amorphous InGaZnO4, O atom (bonded to 1 In, 1 Ga and 2 Zn; 3.39 Å from the defect) at an O vacancy holding two H (charge +2; as one H on metal and a hydroxyl; the missing O was bonded to 1 In and 2 Ga; nearest metals Ga at 1.9 Å, Ga at 2.1 Å, In at 2.3 Å, Zn at 2.9 Å and Zn at 3.1 Å); LAK on r2SCAN geometries (remark: such values missed their lab check; a learned potential made the glass; includes a lasting rearrangement of the glass); ¹⁷O quadrupole coupling C_Q (eQV_zz/h): -1.67 MHz